formula  symmetry  case  theory  remark  γ_surf [J/m^2]
Y5AsSb4  I4/mmm  (100) surface, 6.4 Å film  SevenNet-0 (machine-learned potential)  -  0.99
alpha-Sr2VO4  I4/mmm  (100) surface, 9.4 Å film  PBEsol  -  1.12
Pt2In3  P-3m1  (10-10) surface, 7.9 Å film  LDA  doubtful: it includes the strain energy of another functional's geometry  1.55
Ti-Nb-Ru compound TiNb2Ru3  No. 164  (10-10) facet, slab thickness = 3.8 Å  vdW-DF3-opt2  doubtful: it includes the strain energy of another functional's geometry  2.67
yttrium scandium aluminum nitride Y2Sc2AlN5  No. 12  (110) facet, slab thickness = 12.1 Å  r2SCAN  -  2.17
potassium barium antimonide KBaSb  No. 216  (110) facet, slab thickness = 14.4 Å  LAK  doubtful: it includes the strain energy of another functional's geometry  0.39
AgTeSe4  P2/c  (110) surface, 4.0 Å film  PBEsol  -  0.12
Ir2Rh  Immm  (001) surface, 8.1 Å film  HSE06  doubtful: it includes the strain energy of another functional's geometry  3.46
titanium tin sulfide TiSnS4  No. 74  (110) facet, slab thickness = 5.0 Å  LDA  -  0.48
Pt5Al  P4/mmm  (110) surface, 7.9 Å film  r²SCAN+SOC  doubtful: it includes the strain energy of another functional's geometry  1.94
Mn-Co-Ni compound MnCo4Ni4  No. 139  (100) facet, slab thickness = 7.4 Å  r2SCAN  -  2.51
lanthanum cobalt nickel phosphide LaCoNiP2  No. 119  (100) facet, slab thickness = 7.6 Å  HSE12  doubtful: it includes the strain energy of another functional's geometry  1.41
hafnium niobium carbide Hf2NbC3  No. 164  (10-10) facet, slab thickness = 8.4 Å  vdW-DF3-opt2  doubtful: it includes the strain energy of another functional's geometry  3.83
Mn2Co3Ge  P-3m1  (10-10) surface, 6.9 Å film  PET-OMat-S (machine-learned potential)  -  2.39
bismuth indium selenide Bi3InSe6  No. 11  (010) facet, slab thickness = 4.1 Å  LDA  doubtful: it includes the strain energy of another functional's geometry  0.35
Cu1 O1 P1 Th1(100) slab  No. 129  slab thickness = 11.6 Å  r2SCAN  -  1.52
Cu2AlBS4  I-4  (100) surface, 7.6 Å film  r2SCAN  -  1.22
Mn-Cu-Ga compound MnCuGa  No. 194  (10-10) facet, slab thickness = 10.6 Å  HSE06  doubtful: it includes the strain energy of another functional's geometry  1.45
Y-Rh-Bi compound YRh2Bi2  No. 59  (010) facet, slab thickness = 9.5 Å  r2SCAN  -  0.78
Cd2 Se1 Te1(100) slab  No. 31  slab thickness = 8.9 Å  PBEsol  -  0.28
Nb-Pd compound Nb2Pd  No. 140  (100) facet, slab thickness = 9.5 Å  MACE-MPA-0 (machine-learned potential)  -  1.96
magnesium silicide (Mg2Si)  No. 225  (311) facet, slab thickness = 5.7 Å  LDA  doubtful: it includes the strain energy of another functional's geometry  1.29
HfPdNiAl  P63mc  (10-10) surface, 10.8 Å film  r2SCAN  -  2.42
Fe-Pd-Ni compound FePdNi4  No. 12  (100) facet, slab thickness = 7.5 Å  PBEsol  -  2.58